Calculated properties

Calculations on the recoil ejection of NH3 from the surface of HCl-modified (3.4 nm⁻²) reconstructed a-Si$_{3}$N$_{4}$ surface with NH$_{2}$ and NH (single trajectory, recoil energy 4.206 eV, whole NH$_{3}$ group kicked along the outward surface normal, 1 N–Si bond to the surface, group's N atom 2.00 Å below the topmost atom, 1.16 nm² cell, 0 K) with r2SCAN molecular dynamics (remark: may be off, as the trajectory didn't conserve energy well; a learned potential made the glass) yield a NH$_{3}$ displacement along the outward normal at t = 8.12 fs of 0.53 Å, a NH$_{3}$ displacement along the outward normal at t = 18.6 fs of 1.05 Å, a NH$_{3}$ displacement along the outward normal at t = 32.1 fs of 1.54 Å, a NH$_{3}$ displacement along the outward normal at t = 50.1 fs of 2.01 Å, a NH$_{3}$ displacement along the outward normal at t = 74.02 fs of 2.53 Å and a NH$_{3}$ displacement along the outward normal at t = 98.02 fs of 3.01 Å.